DFT results

Q: What does r²SCAN on HSE06 geometries give for a N substitutional on O paired with a Si substitutional on Hf in monoclinic hafnia (space group P2$_{1}$/c) (charge +2, spin 1/2, on the O site with 3 Hf at a mean 2.08 Å, about C1 symmetry, nucleus: N with 1 O at 1.36 Å, 1 Si at 1.82 Å and 1 Hf at 2.22 Å, part of the defect and with the most spin) (remark: in a test radical the isotropic part was over 25% off the all-electron value)?
A: The isotropic ¹⁴N hfcc is 61.7 MHz and the dipolar hyperfine coupling T of ¹⁴N (A∥ = A$_{iso}$ + 2T) is 41.5 MHz.

Task: estimate the PBEsol on r²SCAN geometries result for an extra Ge atom in fluorosilicate glass (SiOF) with 7% F (mean over cells' lowest sites) (remark: not checked against measurements; the glass is a bond-switching model).
Answer: (+/2+) CTL above the VBM 1.97 eV and (0/+) CTL above the VBM 2.84 eV

Q: What does rev-vdW-DF2 give for CH$_{2}$NH$_{2}$ on tetragonal WSi$_{2}$(112) with Si termination?
A: The net Bader charge of the adsorbate is -0.61 e, the work function shift on adsorption at 1 adsorbate per 1.24 nm² is -0.73 eV and the wavenumber of the stiffest harmonic adsorbate mode is 3391 cm^-1.

Q: What does r²SCAN on HSE06 geometries give for a N-on-Si antisite defect in β-silicon nitride (charge 0, spin 1/2, about C1 symmetry, nucleus: N with 1 N at 1.41 Å and 2 Si at 1.79 to 1.82 Å, 1.41 Å from the atom with the most spin) (remark: in a test radical the isotropic part was over 25% off the all-electron value)?
A: The isotropic ¹⁴N hfcc is 7.74 MHz and the dipolar hyperfine coupling T of ¹⁴N (A∥ = A$_{iso}$ + 2T) is 7.89 MHz.

Q: What does r²SCAN+rVV10 give for monoclinic (P21/c) ZrO2 with C on 6.25% of the cation sites (stress-free, one quasi-random Zr30C2O64 cell) (remark: not checked against measurements)?
A: The arithmetic mean of the Voigt and Reuss bulk moduli is 198 GPa and the polycrystalline shear modulus in the Hill approximation is 87 GPa.

Task: estimate the scalar-relativistic r²SCAN result for the argon–nickel neutral-atom pair in isolation (lowest electronic state found, unrestricted calculation).
Answer: difference between the numbers of majority- and minority-spin electrons at 0.2 Å 2, difference between the numbers of majority- and minority-spin electrons at 0.25 Å 2, difference between the numbers of majority- and minority-spin electrons at 0.3 Å 2, difference between the numbers of majority- and minority-spin electrons at 0.35 Å 2, difference between the numbers of majority- and minority-spin electrons at 0.4 Å 2 and difference between the numbers of majority- and minority-spin electrons at 0.45 Å 2

Task: estimate the r²SCAN result for an O atom (bonded to 2 Ga; 3.03 Å from the defect) at an O vacancy holding two H (charge +2; as one H on metal and a hydroxyl; the missing O was bonded to 4 Ga; nearest metals Ga at 1.8 Å, Ga at 2.1 Å, Ga at 2.2 Å, Ga at 2.4 Å and Ga at 3.3 Å) in amorphous Ga2O3 (remark: such values missed their lab check; a learned potential made the glass).
Answer: ¹⁷O quadrupole coupling constant (C_Q) -5.52 MHz and electric-field-gradient (EFG) asymmetry η 0.71

Task: estimate the r²SCAN-D4/SMD//B3LYP-D4 result for the reaction HCl + Si(OH)$_{3}$(OSiH$_{3}$) → SiH$_{3}$(OH) + SiCl(OH)$_{3}$ in aqueous solution (1 mol dm⁻³ in pure water, undissociated forms, no explicit solvent) (remark: checked against only a few measurements).
Answer: change in Gibbs energy on reaction at 25 °C 13.2 kJ/mol

Task: estimate the r²SCAN result for diffusion of the interstitial H along the Σ3 (112)[1-10] symmetric tilt grain boundary in rock-salt TiN (remark: not checked against measurements).
Answer: segregation energy of the defect from the TiN lattice interior (negative = trapped at the boundary) -2.79 eV

Task: estimate the HSE06 on r²SCAN geometries result for a Zn atom (bonded to 4 O; 1.80 Å from the defect) at an O vacancy (charge +2; the missing O was bonded to 1 In, 1 Ga and 2 Zn; nearest metals Zn at 1.8 Å, Zn at 1.8 Å, Ga at 2.7 Å, In at 3.0 Å and Zn at 3.0 Å) in a-InGaZnO$_{4}$ model prepared by cooling at 3 K/ps (remark: such values missed their lab check; a learned potential made the glass; includes a lasting rearrangement of the glass).
Answer: ⁶⁷Zn quadrupolar coupling constant C_Q 15.9 MHz

Q: What does LAK on r²SCAN geometries give for the 4H polytype of SiC (P6₃mc) in which arsenic occupies 1.56% of the carbon sites (7.6×10²⁰ dopants per cm³) (neutral dopant in a periodic supercell, hexagonal site with 4 Si neighbors, undoped r2SCAN lattice parameters, 3m site symmetry, without SOC) (remark: not checked against measurements; another form is close in energy, and other methods may prefer it)?
A: The doping-induced valence band edge shift (aligned at the host cores) is 0.037 eV, the band-unfolding weight of the VBM state is 93 %, the projection of the VBM state onto As is 4.6 %, the energy shift of the bottom of the conduction band on doping, with the cores of the host atoms lined up is -0.099 eV, the retained spectral weight at the conduction band minimum (CBM) is 91 % and the arsenic character of the conduction band edge is 1.5 %.

Task: estimate the LAK result for a Ti vacancy in a stack of amorphous HfO2 and amorphous SiO2 between TiN(001) electrodes with 1.7 more O per nm² (in the electrode's outer plane at interface 1 (with the amorphous HfO2), at a site bonded to 5 N + 1 O, 8.6×10¹³ per cm²) (remark: one site in one model; only its sign was checked against measurements).
Answer: shift of the metal/oxide barrier for electrons (positive toward higher effective work function) 0.30 eV